First-principles data

| formula | case | theory | remark | result |
|---|---|---|---|---|
| cubic In2O3 | arsenic at an interstitial site (As_i), defects of charge +3 at 1 × 10²⁰ cm⁻³, no scattering by free electrons or holes | HSE06 (partly with r2SCAN force constants) + T-matrix and Boltzmann transport | the same calculation in r2SCAN missed its lab check on dopants that give free carriers; the defect's scattering is probably a little low; rough, as an atom is too loosely held to be harmonic | mean phonon-defect scattering rate τ⁻¹ at a frequency of 0.5 THz 800 ns⁻¹; mean phonon-defect scattering rate τ⁻¹ at a frequency of 1 THz 54 ns⁻¹; mean phonon-defect scattering rate τ⁻¹ at a frequency of 1.5 THz 97 ns⁻¹; mean phonon-defect scattering rate τ⁻¹ at a frequency of 2 THz 180 ns⁻¹; mean phonon-defect scattering rate τ⁻¹ at a frequency of 3 THz 150 ns⁻¹; mean phonon-defect scattering rate τ⁻¹ at a frequency of 4 THz 150 ns⁻¹ |
| 180° wall between polar domains on the (31-40) plane of wurtzite AlP | IDB*, kink density 1 per 3.5 cells, wall displacement via kink migration | HSE06 on r2SCAN+rVV10 geometries | not checked against measurements; small changes of the gap are unreliable | theoretical band gap (of a single domain, on the supercell's k-mesh) 2.66 eV; theoretical band gap (with the walls, on the supercell's k-mesh) 2.65 eV; E_VBM − E_VBM(single domain) 0.01 eV; conduction band edge relative to a single domain's 0.00 eV |
| initially bare Si(100), with buckled dimers (p(2×2)), after adsorbing 8.5 Br per nm² | 1.18 nm² cell | r2SCAN+rVV10 | a rebuilt layer, which a real surface needn't reach; this method missed its lab check on level shifts | vacuum potential energy step change from the unmodified surface, relative to the deep-slab potential 0.44 eV |
| NiAl(110) surface carrying 1.1 adsorbed fluorine atoms per nm², with no adsorbates beforehand | reaction HF(g) → F(surface) + 1/2 H2(g), in-plane supercell area: 0.92 nm2 | rev-vdW-DF2//r2SCAN+rVV10 | r2SCAN+rVV10 missed its lab check | average reaction energy from zero to this coverage -0.97 eV |